C18H22CuN4O8S2 [P-1] by r2SCAN+rVV10 -> gap slope with pressure -128 meV/GPa, calculated gap slope with log volume 2.32 eV, calculated least direct gap slope with log volume 1.55 eV, hydrostatic bulk modulus 18.1 GPa
Cl4F2K2Pu [C2/m] by r2SCAN+rVV10 -> calculated least direct gap 1.55 eV, calculated band gap with spin-orbit coupling 1.38 eV
B2Ca3Pt9Si [P-3m1] by r²SCAN -> colour CIELAB (L*) 82, colour CIELAB (a*) -5, colour CIELAB (b*) 6, colour CIELAB (C*) 8
Ir3Ru2 [P21/m] by r²SCAN -> states at the Fermi level 0.97 per eV per atom
BaGa2GeO6 [C2/c] by r²SCAN -> electron effective mass 0.39 m_e
CrFe2O24P6Ti3 [P1] by r2SCAN+U -> energy above hull 4 meV/atom, density 3.32 g/cm³
CrIrRh6 [P4/mmm] by r²SCAN -> plasma frequency 5.12 eV, rms Fermi velocity 3.88 ×10⁵ m/s, resistivity times mean free path 8.06 ×10⁻¹⁶ Ω m², lowest plasma frequency 4.81 eV, highest plasma frequency 5.27 eV, resistivity times mean free path along best axis 7.88 ×10⁻¹⁶ Ω m²
Am [P63/mmc] by r²SCAN -> interband ε2 (3 eV) 12, interband ε2 (5 eV) 4.4
CaZr(AsO4)2 [I-4m2] by r²SCAN -> electron effective mass 0.60 m_e
Cs3F9Ni2Tl [P-3m1] by r2SCAN+U -> electron effective mass 0.77 m_e
Zr3NiRh2Al3 [P-62m] by r²SCAN -> quadrupole coupling size (Ni) 10.1 MHz, highest NQR line (Ni) 5.07 MHz, field gradient Vzz (Rh) 17.7 ×10²¹ V/m², field gradient's asymmetry (Rh) 0.00, field gradient Vzz (Al) 0.86 ×10²¹ V/m², field gradient's asymmetry (Al) 0.61
La3NiCu3 [C2/m] by r²SCAN -> electrons per atom (filled shells, Cu 3d) 9.7, band centre from the Fermi level (filled shells, Cu 3d) -3.24 eV
EuF6In [Fm-3m] by HSE06 -> calculated band gap 5.1 eV
Ba2GePt6Sb [R-3m] by r²SCAN -> quadrupole coupling size (Ge) 50.4 MHz, highest NQR line (Ge) 8.40 MHz, field gradient Vzz (Sb) 3.88 ×10²¹ V/m², field gradient's asymmetry (Sb) 0.00, quadrupole coupling size (Sb) 50.9 MHz, highest NQR line (Sb) 15.3 MHz
La6Ni2Ru [P21/c] by r²SCAN -> states at the Fermi level per eV per atom of its element (La 5d) 1.00, states at the Fermi level per eV per atom of its element (La 4f) 0.092, states at the Fermi level per eV per atom of its element (Ni 3d) 0.24, states at the Fermi level per eV per atom of its element (Ru 4d) 0.27
LiCl·2H2O [P21/c] by HSE06 -> calculated band gap 6.8 eV
C6H12Cl2GeSe2 [Cmc21] by r2SCAN+rVV10 shifted to the HSE06 gap -> refractive index at 589 nm (along a) 2.34, refractive index at 589 nm (along b) 1.88, refractive index at 589 nm (along c) 1.94
HgLiNpO5 [C2/c] by r²SCAN -> energy above hull 34 meV/atom, cohesive energy 4.61 eV/atom, density 7.34 g/cm³, formation energy with spin-orbit coupling -2.074 eV/atom
ScRhPdZn [F-43m] by r²SCAN -> electrons per atom (filled shells, Sc 3d) 1.9, band centre from the Fermi level (filled shells, Sc 3d) -2.99 eV, electrons per atom (filled shells, Rh 4d) 8.6, band centre from the Fermi level (filled shells, Rh 4d) -2.70 eV, electrons per atom (filled shells, Pd 4d) 9.3, band centre from the Fermi level (filled shells, Pd 4d) -3.94 eV
MgZr(PO4)2·4H2O [P-1] by HSE06 -> calculated least direct gap 6.34 eV, calculated band gap with spin-orbit coupling 6.33 eV
NaNpO3 [Cc] by r²SCAN -> nearest neighbours (Np–O) 2.01 Å, nearest neighbours (Na–O) 2.35 Å
Bi3Ca7O2 [Cmmm] by r2SCAN+rVV10 -> reflectance (450 nm) 36 %, reflectance (550 nm) 34 %, reflectance (633 nm) 30 %, reflectance (650 nm) 29 %
Al2PtV [P4/mmm] by r²SCAN -> colour CIELAB (L*) 71, colour CIELAB (a*) 1, colour CIELAB (b*) 0.00, colour CIELAB (C*) 1
Pt3Sr2Zn6 [P-62m] by r²SCAN -> states at Fermi level with spin-orbit coupling 0.32 per eV per atom
AlBa2InTe5 [Cmc21] by r2SCAN+rVV10 -> bulk modulus 33 GPa
Mg3NiY10 [P63/mmc] by r²SCAN -> mean Bader basin volume (Y) 26.5 Å³, mean Bader basin volume (Mg) 31.4 Å³, mean Bader basin volume (Ni) 35.2 Å³
Ca4Al2(CO3)(OH)12·5H2O [P1] by r2SCAN+rVV10 -> elastic constant (C44) 22.5 GPa, elastic constant (C55) 28.4 GPa, elastic constant (C66) 20.1 GPa, elastic constant (C14) -9.3 GPa, elastic constant (C15) 7.3 GPa, elastic constant (C16) 1.5 GPa
Ru3Sn6Sr [Cmcm] by r²SCAN -> states at the Fermi level per eV per atom of its element (Sr 4d) 0.20, states at the Fermi level per eV per atom of its element (Ru 4d) 0.81, states at the Fermi level per eV per atom of its element (Sn 5s) 0.032, states at the Fermi level per eV per atom of its element (Sn 5p) 0.21
CrS6Sc3 [R-3] by r²SCAN -> bulk modulus 70 GPa
AtCl2Y2 [C2/m] by r2SCAN+rVV10 shifted to the HSE06 gap -> refractive index at long wavelengths 2.84, electronic permittivity 8.06, refractive index at 589 nm 2.20, birefringence at long wavelengths 0.285, birefringence at 589 nm 1.955, onset of direct absorption at 1 per μm 1.33 eV
AgMgScY [P4mm] by r²SCAN -> plasma frequency 3.68 eV, rms Fermi velocity 3.73 ×10⁵ m/s, resistivity times mean free path 14.3 ×10⁻¹⁶ Ω m², lowest plasma frequency 2.78 eV, highest plasma frequency 4.05 eV, resistivity times mean free path along best axis 11.9 ×10⁻¹⁶ Ω m²
As4FeV3 [Pm] by r²SCAN -> largest spin moment within a sphere 2.63 μB